Li2TlGaSe4 (Fmm2) was studied in CAM-B3LYP (remark: doubtful: it includes the strain energy of another functional's geometry), where its configurational energy (I-4 ordering taken as zero) equals 14.29 meV atom⁻¹. Within GGA-PBEsol, α-quartz SiO2 (P3221) (strained +1.5% in shear between [0001] and [11-20]) (remark: doubtful) is found to have a directional harmonic mean hole mass ⟨1/mh*⟩⁻¹ of 3.750 m₀.